crystal & system & functional & remark & result \\
\hline
H2 adsorbed on the Mo(110) surface with 2.3 preadsorbed acetylacetonate ligands per nm² & 1.75 nm² cell, acac: acetylacetonate & rev-vdW-DF2 & the layer has a lower arrangement that the search missed & shortest bond from adsorbate H to surface Mo 1.87 Å; H-H bond length within the adsorbate 0.90 Å \\
(100) surface of Si0.5Ge0.5 with each dimer capped by OH at silicon and H at germanium, the groups alternating sides along the row & C atom (in C2H6In; bonded to 3 H and In; one of 2 alike) of the adsorbed product of the step O-H* + InMe3 → O-InMe2* + CH4, coverage 0.82 per nm² & r²SCAN ΔSCF on r²SCAN+rVV10 geometries & its lab check passed, but had no case like this; one random arrangement of the alloy; the product may have lower forms & core-level C 1s binding energy (from the vacuum level of the adsorbate-free surface, calibrated to one measured line) 288.53 eV \\
OH-terminated amorphous InGaZnO4 (6.9 OH nm⁻²) & surface Ga atom (bonded to 4 O, and to O of the adsorbate; 1.0 Å below the adsorbate-free surface's top heavy atom) beside the adsorbed product of the step O-Ti(OiPr)3* + H2O → O-Ti(OH)(OiPr)2* + iPrOH (earlier: Ti(OiPr)4 binds at O-H and loses OiPr as iPrOH), coverage 0.86 per nm² & HSE06 ΔSCF on r²SCAN+rVV10 geometries & its lab check passed, but had no case like this; one small patch, and a learned potential made the glass; the surface is metastable, as it has a lower form; the product may have lower forms & core-level Ga 2p3/2 binding-energy shift (relative to the substrate's own line) 0.34 eV \\
amorphous HfO2 on amorphous InGa3Zn2O8 & O atom (bonded to 3 Hf at 2.02 to 2.29 Å; 2.1 Å from the defect's centre; 5.6 Å into the amorphous HfO2 from the other interface) at an O vacancy (charge +2; 5.8 Å into the amorphous HfO2 from the interface) in a stack & HSE06 ΔSCF & atoms' shifts narrowly missed their lab check; one small model of the interface & core-level O 1s binding-energy shift (relative to the mean line inside the amorphous HfO2 without the defect) 0.49 eV \\